According to PET-OMAD-S+D3(BJ) (machine-learned potential), monoclinic LaSe2 (lanthanum diselenide) (C2/m, monoclinic) (remark: doubtful: it relaxed to a cell whose proportions differ from the given one's by over 8%) has a volume of 27 Å³/atom. According to HSE, PtSiGe (Pmn21) has a formation energy of -0.5 eV/atom.